Simulation summary

When a neutral antimony monovacancy in orthorhombic ordered Ga₀.₂Al₀.₈Sb in Imm2, #44 (2b site (0, 0.5, 0.75), under Sb-rich conditions) is calculated with r²SCAN+rVV10, the energy of formation is 3.64 eV.